We ran DFT (r2SCAN) on RaNiBr6 [R-3m] (remark: without LO-TO splitting) and found that its highest zone-center phonon frequency is 261 cm-1.
We ran DFT-PBEsol on Zn2LaS3 [P-3m1] (remark: without LO-TO splitting) and found that its highest zone-center phonon frequency is 295 cm-1.
We ran DFT (r2SCAN) on CsKCaBrI3 [Imm2] (cell parameters taken from CsRbCaBrI3) (remark: without LO-TO splitting) and found that its highest zone-center phonon frequency is 214 cm-1.
When LaPtAu2 [I4/mmm] is calculated with PET-OMat-S (machine-learned potential) (remark: without LO-TO splitting), the highest zone-center phonon frequency is 140 cm-1.
When Au6SnSb [Fm-3m] is calculated with DFT-PBEsol (remark: without LO-TO splitting), the highest zone-center phonon frequency is 132 cm-1.
We ran hybrid DFT (HSE06) on Cs2Rb2OAt2 [I4/mmm] (remark: without LO-TO splitting) and found that its highest zone-center phonon frequency is 247 cm-1.
When Ti2Ru3RhAl2 [I-4m2] is calculated with DFT-PBEsol (remark: without LO-TO splitting), the highest zone-center phonon frequency is 387 cm-1.
When In2MnZnF6 [Fm-3m] is calculated with DFT (r2SCAN) (remark: without LO-TO splitting), the highest zone-center phonon frequency is 472 cm-1.
We ran PET-OMAD-S (machine-learned potential) on ordered Ga0.5Al0.5P [R3m] ((0001)-plane biaxial strain: +1.5%, cell clamped out of plane) (remark: without LO-TO splitting) and found that its highest zone-center phonon frequency is 414 cm-1.
When NbGa3 [I4/mmm] (+1.6% uniaxial strain along [001], other dimensions held) is calculated with DFT (r2SCAN) (remark: without LO-TO splitting), the highest zone-center phonon frequency is 248 cm-1.
We ran hybrid DFT (HSE06) on Sb3AlAs4 [P3m1] (cell parameters taken from In3AlAs4) (remark: without LO-TO splitting) and found that its highest zone-center phonon frequency is 359 cm-1.
When BiTeF [P6_3mc] ((0001)-plane biaxial strain: -2%) is calculated with PBE0-1/3+SOC (remark: without LO-TO splitting), the highest zone-center phonon frequency is 229 cm-1.